First-principles data

ordered In0.6Ga0.2Al0.2As [#44], using the In3GaAlP5 cell parameters; r2SCAN; average nearest-neighbor distance: 2.452 Å; avg. NN distance at the As site (4 neighbors): 2.482 Å
MgPb2Se3 [#164], (0001) in-plane biaxial strain of +2.4%, no out-of-plane cell relaxation; PBEsol; average nearest-neighbor distance: 2.955 Å; shortest bond length from Mg to its first coordination sphere: 2.850 Å; longest Mg–X distance (X = first-shell neighbor): 2.850 Å
SnAgGe [F-43m], on the lattice of SnPtGe; r2SCAN; average nearest-neighbor distance: 2.714 Å; avg. NN distance at the Ag site (8 neighbors): 2.714 Å
CdY2SiO6 [#148], using the CdLa2SiO6 cell parameters; HSE06; average nearest-neighbor distance: 1.960 Å; avg. NN distance at the Y site (3 neighbors): 2.251 Å
AgAsSe2 [#160], using the NaAsSe2 cell parameters; HSE06; average nearest-neighbor distance: 2.783 Å; avg. NN distance at the Ag site (6 neighbors): 3.000 Å
VSi2 [Cmcm], on the lattice of TiSi2; r2SCAN; average nearest-neighbor distance: 2.497 Å; avg. NN distance at the V site (10 neighbors): 2.655 Å
InGaSc2N4 [R3m], on the lattice of InGaAl2N4; r2SCAN; average nearest-neighbor distance: 1.945 Å; avg. NN distance at the Sc site (4 neighbors): 1.988 Å
Pb3Ge5 [Pmm2], on the lattice of Sn3Ge5; r2SCAN; average nearest-neighbor distance: 2.528 Å; avg. NN distance at the Pb site (4 neighbors): 2.733 Å
Ni5Ag [Cmmm], on the lattice of Ni5In; r2SCAN; average nearest-neighbor distance: 2.485 Å; avg. NN distance at the Ag site (12 neighbors): 2.606 Å
CdZnS2 [R3m], +4.5% shear strain between [0001] and [11-20]; PBEsol; average nearest-neighbor distance: 2.384 Å; shortest bond length from S to its first coordination sphere: 2.311 Å; longest S–X distance (X = first-shell neighbor): 2.511 Å
9R-BaRuO3 [R-3m], +1.6% uniaxial strain along [0001], other dimensions held; r2SCAN; average nearest-neighbor distance: 2.172 Å; shortest bond length from Ru to its first coordination sphere: 1.991 Å; longest Ru–X distance (X = first-shell neighbor): 2.007 Å
Zn2GeTe4 [I-42m], +1.5% uniaxial strain along [100], other dimensions held; HSE06; average nearest-neighbor distance: 2.623 Å; shortest bond length from Zn to its first coordination sphere: 2.674 Å; longest Zn–X distance (X = first-shell neighbor): 2.676 Å